With PBEsol, we obtain for Cu2 Mn1 Pt1 [P4/mmm, No. 123] a lowest optical phonon at the zone centre (negative if imaginary) of 141.6 cm⁻¹. Calculations on B1 In1 N2 [P3m1, No. 156] (lattice fixed to that of GaBN2) with PBEsol yield a lowest optical phonon at the zone centre (negative if imaginary) of 149.0 cm⁻¹, a mean electronic relative permittivity of 6.840 and a long-wavelength refractive index (mean over directions) of 2.615. Calculations on Se4 Zr5 [I4/m, No. 87] with SevenNet-l3i5 (machine-learned potential) yield a lowest optical phonon at the zone centre (negative if imaginary) of 76.00 cm⁻¹. Calculations on Ni4HfSi3 [Cmm2] with PBEsol yield a lowest optical phonon at the zone centre (negative if imaginary) of 78.88 cm⁻¹. Calculations on Nb1 Ni1 [Pmma, No. 51] with PET-OMat-S (machine-learned potential) yield a lowest optical phonon at the zone centre (negative if imaginary) of -37.26 cm⁻¹. Calculations on Ba2 O9 Sc1 Sr1 Ti2 [P-3m1, No. 164] with HSE06 yield a lowest optical phonon at the zone centre (negative if imaginary) of 93.69 cm⁻¹. Calculations on Pt5 W1 [Amm2, No. 38] with PET-OMat-S (machine-learned potential) yield a lowest optical phonon at the zone centre (negative if imaginary) of 51.64 cm⁻¹. With PET-OMat-S (machine-learned potential), we obtain for Al1 As1 Se1 Zn1 [R3m, No. 160] a lowest optical phonon at the zone centre (negative if imaginary) of 63.17 cm⁻¹. With HSE06+D3(BJ), we obtain for C6HBr2N3O6 [C2, No. 5] (external pressure of 4.5 GPa) a lowest optical phonon at the zone centre (negative if imaginary) of 49.54 cm⁻¹. Calculations on Ge2 Nb1 Si4 W2 [Fmm2, No. 42] with PET-OMat-S (machine-learned potential) yield a lowest optical phonon at the zone centre (negative if imaginary) of 108.0 cm⁻¹. With vdW-DF3-opt1, we obtain for HfMnIrGe [F-43m] a lowest optical phonon at the zone centre (negative if imaginary) of 162.3 cm⁻¹. Calculations on Au2 B2 S2 Se1 Te1 [C2, No. 5] with MACE-MPA-0 (machine-learned potential) yield a lowest optical phonon at the zone centre (negative if imaginary) of 38.59 cm⁻¹. With PET-OMat-S (machine-learned potential), we obtain for filled beta-cristobalite-type CsTaN2 [Fd-3m] a lowest optical phonon at the zone centre (negative if imaginary) of -91.14 cm⁻¹. With PET-MAD-S 1.6+D3(BJ) (machine-learned potential), we obtain for C14H16N2O6 [P-1, No. 2] (external pressure of 8 GPa) a lowest optical phonon at the zone centre (negative if imaginary) of 120.9 cm⁻¹. Calculations on V5Pt3 [P-4m2] with PET-MAD-S 1.6 (machine-learned potential) yield a lowest optical phonon at the zone centre (negative if imaginary) of 64.85 cm⁻¹. Calculations on C28H30O2S2 [P-1] (at 1.5 GPa) with r2SCAN+D3(BJ) yield a lowest optical phonon at the zone centre (negative if imaginary) of 45.96 cm⁻¹.